MS-PBEl run on W3VCN in Imm2 finished: density of states within about 0.2 eV of the Fermi energy = 0.383 states/eV per atom
PBEsol run on RbTaSCl4 in C2, (010) biaxial strain, ε = +2% finished: maximum distance from Cl to its first-shell neighbors = 2.370 Å, strain component in the direction normal to (010) = -1.329 %
WC run on Ag2ZnIn in R3m finished: density of states within about 0.2 eV of the Fermi energy = 0.315 states/eV per atom, mean magnitude of the group velocity on the Fermi surface = 11.06 10⁵ m/s
RPA@r2SCAN run on CaIrP in P-6m2 finished: formation enthalpy = -0.85 eV/atom